optB88-vdW//rev-vdW-DF2 predicts that H2 adsorbed on Ru(0001) precovered with 1.3 chd per nm² (1.59 nm² cell, chd: 1,3-cyclohexadiene) (remark: the same calculation in rev-vdW-DF2 missed its lab check on clean surfaces; it may split as it lands; the search may have missed a lower arrangement of the layer; the clean surface's cell may differ in width) has a change in adsorption energy relative to the clean surface (positive = weaker binding) of 0.07 eV.
r2SCAN+rVV10//rev-vdW-DF2 gives IrF$_{6}$(ads) on Si-precovered Ir(111) with an Si areal density of 7.8 × 10^14 cm⁻² (lateral cell area: 1.03 nm²) (remark: the same calculation in rev-vdW-DF2 missed its lab check on clean surfaces; the surface itself rearranges; an adsorbed state may be short-lived; it may split as it lands; it binds differently on the clean surface) a change in adsorption energy relative to the clean surface (positive = weaker binding) of -2.22 eV.
r2SCAN+rVV10//rev-vdW-DF2 predicts that atomic O adsorbed on Mo(110) precovered with 1.7 PhEt per nm² (1.75 nm² cell, PhEt: ethylbenzene) (remark: the same calculation in rev-vdW-DF2 missed its lab check on clean surfaces; the search may have missed a lower arrangement of the layer; the clean surface's cell may differ in width) has a change in adsorption energy relative to the clean surface (positive = weaker binding) of -0.07 eV.
rev-vdW-DF2 predicts that atomic Cu adsorbed on Al-terminated θ-CuAl2(001) precovered with 10.9 Al per nm² (lateral cell area: 1.46 nm²) (remark: this method missed its lab check on clean surfaces; the surface itself rearranges) has a change in adsorption energy relative to the clean surface (positive = weaker binding) of -0.81 eV.
RPBE//rev-vdW-DF2 gives HCO(ads) on Cl-precovered Rh(111) with an Cl areal density of 6.0 × 10^14 cm⁻² (lateral cell area: 1.01 nm²) (remark: the same calculation in rev-vdW-DF2 missed its lab check on clean surfaces; an adsorbed state may be short-lived) a change in adsorption energy relative to the clean surface (positive = weaker binding) of 0.38 eV.
rev-vdW-DF2 gives Al(C$_{2}$H$_{5}$)$_{3}$ on Al/Ni-terminated NiAl(110) in the presence of preadsorbed CO (6.4 × 10¹⁴ cm⁻²) (lateral cell area: 0.94 nm²) (remark: this method missed its lab check on clean surfaces; it binds differently on the clean surface) a change in adsorption energy relative to the clean surface (positive = weaker binding) of 0.43 eV.
RPBE//rev-vdW-DF2 predicts that Co(iPr-amd)2 adsorbed on Si-terminated CoSi2(111) precovered with 16.1 Si per nm² (1.49 nm² cell, iPr-amd: N,N'-diisopropylacetamidinate) (remark: the same calculation in rev-vdW-DF2 missed its lab check on clean surfaces; may be bound too weakly, as this method favours another spin; it binds differently on the clean surface) has a change in adsorption energy relative to the clean surface (positive = weaker binding) of 0.42 eV.
r2SCAN+rVV10//rev-vdW-DF2 gives HCl on Co/Si-terminated CoSi(100) with 8.5 preadsorbed Cl atoms/nm² (lateral cell area: 1.17 nm²) (remark: the same calculation in rev-vdW-DF2 missed its lab check on clean surfaces; the surface itself rearranges; the slab's lower magnetic state isn't used; it binds differently on the clean surface) a change in adsorption energy relative to the clean surface (positive = weaker binding) of 0.34 eV.